{"compound": "Mo(110), with half a layer of O in threefold hollows (2×1), after adsorbing 14.3 Cl per nm²", "system": "removal of one surface atom as MoCl2(g), 1.12 nm² cell", "method": "RPBE//r2SCAN+rVV10", "remark": "not checked against measurements; a rebuilt layer, which a real surface needn't reach; an upper bound", "lowest removal energy found among the sites, with any ligands supplied by the surface [eV]": 2.44}